Calculated properties

Q: What does DFT (r2SCAN) give for Cs3FCl2 in P-3m1 (remark: doubtful)?
A: The harmonic average of the effective mass of holes over crystal directions is 2.603 m_0.

Task: estimate the MACE-MPA-0 (machine-learned potential) result for BeCdZn2S4 in R3m (-1.5% (0001) biaxial strain).
Answer: atomic volume 19.7 Å^3/atom